We ran r2SCAN meta-GGA on Bi on the La site in hexagonal lanthana (charge -2, atom: O with 1 Bi at 2.48 Å and 5 La at 2.54 to 2.77 Å, 2.5 Å from the defect) (remark: metastable, as the same atoms form a lower defect) and found that its ground-state partial charge on oxygen from Bader analysis is -1.39 e and its Bader charge difference Δq of O (defective minus pristine crystal) is 0.05 e.
When a complex of Mg on the Ti site and H in an interstitial position in rutile titania (charge -1, atom: O with 1 H at 0.98 Å, 1 Mg at 2.07 Å and 2 Ti at 2.09 Å, 1.0 Å from the defect) is calculated with r2SCAN meta-GGA, the ground-state partial charge on oxygen from Bader analysis is -1.35 e and the Bader charge difference Δq of O (defective minus pristine crystal) is -0.18 e.
When a surface O atom (bonded to Si, and to Si of the adsorbate; 0.4 Å below the adsorbate-free surface's top heavy atom) beside the adsorbed product of the step O-SiMe(OMe)2* + H2O → O-SiMe(OH)(OMe)* + MeOH (earlier: SiMe(OMe)3 binds at O-H and loses OMe as MeOH) on OH-terminated amorphous SiO₂ (4.1 OH nm⁻²) (coverage 0.69 per nm²) is calculated with r2SCAN on r2SCAN+rVV10 geometries (remark: one small patch, and a learned potential made the glass; the surface is metastable, as it has a lower form; the product may have lower forms), the initial-state Bader charge of O (no core hole) is -1.62 e and the O Bader charge (core-hole state, incl. hole charge) is -0.90 e.
When an O atom (bonded to 2 H, and to Hf of the surface; donating an H bond to O) of intact adsorbed H2O on hydroxylated m-HfO₂(-111) with 2.3 terminal OH, 2.3 bridging OH and 2.3 H₂O per nm² (coverage 0.76 per nm²) is calculated with r2SCAN on r2SCAN+rVV10 geometries, the initial-state Bader charge of O (no core hole) is -1.34 e, the O Bader charge (core-hole state, incl. hole charge) is -0.85 e and the increase in the adsorbate's Bader electron population with the core hole (an overestimate of the charge transfer) is 0.24.
When a surface O atom (bonded to H and Ga, and to Hf of the adsorbate; donating an H bond to O; level with the adsorbate-free surface's top heavy atom) beside reacted Hf(NMe2)4 (split into C6H18HfN3 (on O) and C2H7N (with H from the slab, with no bond to the surface)) on OH/H-terminated GaN(10-10) (one OH on each top-layer Ga, one H on each top-layer N) (coverage 1.01 per nm²) is calculated with r2SCAN on r2SCAN+rVV10 geometries (remark: other products may be lower), the initial-state Bader charge of O (no core hole) is -1.33 e and the O Bader charge (core-hole state, incl. hole charge) is -0.84 e.
We ran r2SCAN meta-GGA on a complex of Hf on the Zr site and Y on the Zr site in monoclinic zirconium dioxide (charge -1, atom: O with 2 Zr at 2.14 to 2.22 Å, 1 Hf at 2.18 Å and 1 Y at 2.25 Å, 2.2 Å from the defect) and found that its ground-state partial charge on oxygen from Bader analysis is -1.37 e and its Bader charge difference Δq of O (defective minus pristine crystal) is -0.01 e.
We ran r2SCAN on r2SCAN+rVV10 geometries on a surface O atom (bonded to 3 Ga; level with the adsorbate-free surface's top heavy atom) beside reacted Si2Cl6 (split into Cl4Si2 (on O) and 2 × Cl (on Ga)) on bare β-Ga2O3(010) (coverage 0.73 per nm²) (remark: the surface is metastable, as it has a lower form; other products may be lower) and found that its initial-state Bader charge of O (no core hole) is -1.25 e and its O Bader charge (core-hole state, incl. hole charge) is -0.77 e.
We ran r2SCAN on r2SCAN+rVV10 geometries on an O atom (bonded to H and C; donating an H bond to O) of intact adsorbed acetic acid on OH-terminated amorphous Ta₂O₅ (4.7 OH nm⁻²) (coverage 0.79 per nm²) (remark: one small patch, and a learned potential made the glass; the surface is metastable, as it has a lower form; at best metastable, as a reacted form is lower) and found that its initial-state Bader charge of O (no core hole) is -1.21 e, its O Bader charge (core-hole state, incl. hole charge) is -0.84 e and its increase in the adsorbate's Bader electron population with the core hole (an overestimate of the charge transfer) is 0.16.
We ran r2SCAN on r2SCAN+rVV10 geometries on an O atom (bonded to H and C; accepting an H bond from O, donating an H bond to O) of intact adsorbed acetic acid on hydroxylated α-Al₂O₃(0001) substrate with 5.1 × 10¹⁴ terminal and 5.1 × 10¹⁴ bridging OH groups per cm² (coverage 0.73 per nm²) (remark: a bond of the surface opens) and found that its initial-state Bader charge of O (no core hole) is -1.24 e, its O Bader charge (core-hole state, incl. hole charge) is -0.72 e and its increase in the adsorbate's Bader electron population with the core hole (an overestimate of the charge transfer) is 0.19.
When a surface O atom (bonded to 2 H and In; donating 2 H bonds to O; 0.9 Å above the adsorbate-free surface's top heavy atom) beside reacted HCOOH (split into CHO2 (on In) and H (on O)) on hydroxylated (111) surface of bixbyite-type In₂O₃ with a bridging OH coverage of 3.4 nm⁻² (coverage 0.56 per nm²) is calculated with r2SCAN on r2SCAN+rVV10 geometries (remark: other products may be lower), the initial-state Bader charge of O (no core hole) is -1.32 e and the O Bader charge (core-hole state, incl. hole charge) is -1.04 e.
When a complex of F on the O site and H in an interstitial position in alpha-stannous oxide (charge +2) is calculated with r2SCAN meta-GGA, the Bader effective charge of an individual O atom at a distance of 1.4 Å from the defect center is -1.31 e, the Bader effective charge of an individual Sn atom at a distance of 2.1 Å from the defect center is 1.31 e, the Bader effective charge of an individual Sn atom at a distance of 2.2 Å from the defect center is 1.32 e, the Bader effective charge of an individual O atom at a distance of 2.5 Å from the defect center is -1.31 e, the Bader effective charge of an individual Sn atom at a distance of 2.6 Å from the defect center is 1.33 e and the Bader effective charge of an individual O atom at a distance of 3.2 Å from the defect center is -1.31 e.
We ran r2SCAN on r2SCAN+rVV10 geometries on an O atom (bonded to H and C) of intact adsorbed HCOOH on bare Pt(111) surface (coverage 0.94 per nm²) and found that its initial-state Bader charge of O (no core hole) is -1.21 e, its O Bader charge (core-hole state, incl. hole charge) is -0.77 e and its increase in the adsorbate's Bader electron population with the core hole (an overestimate of the charge transfer) is 0.53.